| compound | space group | functional | result |
|---|---|---|---|
| CsTl(SeO4)2 | R-3, No. 148 | r2SCAN meta-GGA | ⟨q_Bader⟩(Cs) 0.92 e; ⟨q_Bader⟩(Tl) 1.83 e; ⟨q_Bader⟩(Se) 2.96 e; ⟨q_Bader⟩(O) -1.08 e |
| BiIrTe | P21/c | r²SCAN+rVV10 | ⟨q_Bader⟩(Bi) 0.51 e; ⟨q_Bader⟩(Ir) -0.59 e; ⟨q_Bader⟩(Te) 0.08 e |